{"compound": "amorphous-phase InGaZnO4", "system": "O atom (bonded to 2 In and 1 Zn at 1.94 to 2.13 Å), pristine structure from quench run 2", "method": "HSE06 on r2SCAN geometries", "remark": "such values missed their lab check; a learned potential made the glass", "quadrupole coupling C_Q of ¹⁷O [MHz]": 5.61}